Bi2InSbTe6 [Cm, monoclinic], two-dimensional (2D) nanosheet, number of layers: 1; PBE+D3(BJ); ΔHf -0.11 eV per atom